First-principles data

cubic intermetallic TaIrCu$_{4}$ [F$\bar{4}$3m, no. 216] by mBEEF => volume 12.3 Å³/atom